Simulation summary

B in an interstice of the coincidence-type interphase boundary between (110)-oriented tetragonal MoSi₂ and (0001)-oriented, N-terminated WC-type TaN, one solute per 0.71 nm² of interface, lattice-matched at 4:9 surface cells with a 0.1° twist, mismatch strain of 2.8% and 2.5% taken up by TaN by r2SCAN meta-GGA (remark: this method missed its lab check; an idealized interface, with no sites tried inside the TaN; the host has moments that may be an artifact; the fracture surfaces are metastable) -> Δ(2γ_int) per solute atom in the Rice-Wang model, solute on the TaN fracture surface (negative = embrittling) -0.47 eV, W_sep(segregated) − W_sep(clean) per unit area, solute on the TaN fracture surface -0.11 J/m^2
4H-SiC, complex formed by B on the Si site and B on the Si site, 4H, q = 0, C1 defect symmetry by RPBE at r2SCAN's lattice -> shortest B–C bond length at the defect 1.615 Å, avg. B–C separation (3 C neighbours, B of the defect more distant from its closest C) 1.638 Å
the reactant complex of the gas-phase abstraction Ru(CH3)Cp(CO)2 + NH2 → Ru(CH2)Cp(CO)2 + NH3, doublet by ωB97M-V//ωB97X-D3(BJ) (remark: not checked against measurements) -> ΔH(298 K) relative to separated reactants -9.6 kJ mol⁻¹
zinc-blende SiGe, Pt on the Si site, an ordered alloy, charge -2, atom: Si with 4 Ge at 2.34 to 2.40 Å, 4.0 Å from the defect by HSE06 ΔSCF on r2SCAN geometries (remark: such values missed their lab check; metastable, as the same atoms form a lower defect; the ground state's spin is unsure; one k-point can split like atoms by about 0.3 eV; the frozen core may make Si's shifts 10 to 20% too large) -> Si 2p binding energy shift with respect to the pristine bulk -0.70 eV
reaction N2H4* → 2 NH2* on Rh(111) precovered with 1.3 hfac per nm², 1.57 nm² cell, hfac: hexafluoroacetylacetonate by rev-vdW-DF2 (remark: this method missed its lab check on clean surfaces' barriers) -> activation energy from the adsorbed reactant 0.62 eV, reverse activation barrier from the separately adsorbed products 1.79 eV
*Mo(NH₃)(PF₃)₂ → *Mo(NH₃)(PF₃) + *PF₃ on β-Mo₂N(001) (Mo/N-terminated) by optB88-vdW//rev-vdW-DF2 (remark: the same calculation in rev-vdW-DF2 missed its lab check; the path may rise further; only an estimate, as no saddle converged; further bonds break past the saddle; the top lies below the separated reactants or products) -> activation energy from the adsorbed reactant 0.00 eV
inward diffusion of H at the Ru(10-11) surface, the most weakly bound atom of an adsorbed layer of 10.6 H atoms/nm² (7 per cell), with the others left on the surface, from its most stable site up to 2.15 Å deep to that 2.15 to 4.3 Å deep by rev-vdW-DF2 (remark: not checked against measurements) -> overall barrier height excluding zero-point energy 0.69 eV, zero-point energy correction to the barrier 0.04 eV, pre-exp. factor (300 °C) 9.2e+12 s⁻¹
(K, Ta) co-doped Ruddlesden-Popper Sr₄Ti₃O₁₀ (2 K on Sr sites and 2 Ta on Ti sites per 2 formula units), lowest-energy configuration found, zero stress, SG C2, ideal RP-cell axes a ≤ b by DFT-LDA (remark: the same calculation in r2SCAN+rVV10 missed its lab check; the Ruddlesden-Popper cell can't hold tilts that may lower it; the cell is polar, so this may be a frozen ferroelectric's response) -> wavenumber of the soft transverse optical phonon polarised along a 105 cm^-1, ω_soft (E ∥ b) 112 cm^-1, soft-mode frequency ωs in the c direction 134 cm^-1, Δε_soft/ε_ion along a 0.23, fraction of the b-axis ionic permittivity due to the soft mode 0.32, c-axis soft-mode contribution normalized to the c-axis ionic dielectric constant 0.12
amorphous In-Ga-Zn-O (In:Ga:Zn = 2:1:3), O atom (bonded to 3 In and 1 Zn; to 3 In and 2 Zn without the defect; 2.33 Å from the defect) at an O vacancy (charge +2; the missing O was bonded to 3 In and 1 Ga; nearest metals In at 2.2 Å, In at 2.3 Å, In at 2.5 Å, Ga at 2.6 Å and Ga at 3.1 Å) by r2SCAN meta-GGA (remark: not checked against measurements; a learned potential made the glass; without the cell's charged background, about 0.2 eV higher per unit of positive charge; with the core hole its sign may differ) -> initial-state O 1s core-level shift (CLS) from the mean O binding energy in the defect-free film -0.26 eV, defect-induced initial-state shift in the O 1s binding energy of the same atom 0.14 eV
a-In-Zn-O (cation ratio In:Zn = 1:2), O atom (bonded to 2 In and 2 Zn; 3.94 Å from the defect) (the lower in coupling of 2 such) at an O vacancy holding two H (charge +2; as one H on metal and a hydroxyl; the missing O was bonded to 2 In and 2 Zn; nearest metals In at 2.1 Å, Zn at 2.1 Å, Zn at 2.4 Å, In at 2.8 Å and Zn at 3.0 Å) by r2SCAN meta-GGA (remark: such values missed their lab check; a learned potential made the glass) -> nuclear quadrupole coupling constant C_Q of ¹⁷O -2.33 MHz, quadrupolar asymmetry parameter ηQ 0.72
gas-phase proton-transfer reaction TaClF₄ + HCl → TaCl₂F₃ + HF by transition-state theory with Eckart tunneling on r2SCAN-D4//ωB97X-D3(BJ) (remark: the same calculation in ωB97M-V missed its lab check on rates) -> common logarithm of the high-pressure limiting rate coefficient in cm³ molecule⁻¹ s⁻¹ at 100 °C -15.2, common logarithm of the high-pressure limiting rate coefficient in cm³ molecule⁻¹ s⁻¹ at 200 °C -14.8, common logarithm of the high-pressure limiting rate coefficient in cm³ molecule⁻¹ s⁻¹ at 300 °C -14.5, common logarithm of the high-pressure limiting rate coefficient in cm³ molecule⁻¹ s⁻¹ at 400 °C -14.3
wurtzite ZnO in #186, complex formed by Sn on the Zn site and Mg on the Zn site, charge +1, spin 1/2, about Cs symmetry, nucleus: O with 1 Sn at 2.02 Å and 3 Zn at 2.04 to 2.05 Å, 2.02 Å from the atom with the most spin, mean of 2 alike by HSE06 hybrid DFT (remark: probably depends on the cell's size) -> Np↑ − Np↓ in the atom's PAW sphere 0.045 electrons
Cl–Ge(100)(2×1) with one Ge–Cl bond per dimer atom, surface Ge atom (bonded to 2 Ge, and to 2 O of the adsorbate; 3.6 Å below the adsorbate-free surface's top heavy atom) beside reacted RuO4 (inserted into a surface bond), areal coverage of 0.78 per square nanometer by r2SCAN ΔSCF on r2SCAN+rVV10 geometries (remark: its lab check passed, but had no case like this; a 3p hole stands in for the 3d one; other products may be lower) -> Ge 3d5/2 binding energy (referenced to the vacuum level of the adsorbate-free surface, calibrated to one measured line) 36.25 eV, Ge 3d5/2 CLS relative to the substrate component 1.01 eV, initial-state Ge 3d5/2 chemical shift referenced to the substrate signal 0.62 eV, final-state (screening) contribution to the Ge 3d5/2 binding energy shift from the substrate line 0.39 eV
C substituting for O near the a-SiO₂/a-InGaZnO₄ interface, within non-crystalline InGaZnO₄, 2.5 Å from interface no. 2 by TASK (remark: one site in one model; includes a wider rearrangement of the stack; an unsure charge correction; the same calculation in HSE06 missed its lab check) -> defect level (+6/+4) above EV of a-InGaZnO₄ 1.35 eV
Ge₄Se₃S in #2, Pd at an interstitial site, chemically ordered alloy by r2SCAN+rVV10 with HSE06 band edges (remark: a lower state may be missing; a further charge may be stable; a charge may not be stable) -> most positive stable charge state 2 e, lowest stable net charge 0.00 e
polar orthorhombic (Pca21) HfO2 with La on 6.25% of the cation sites and compensating vacancies on 1.56% of the O sites, (001) film at -2% biaxial strain, one quasi-random Hf30La2O63 cell, lowest unconstrained path found for polarization reversal in 32 formula units by DFT (PBEsol) (remark: not checked against measurements) -> energy barrier for polarization reversal 28.8 meV per formula unit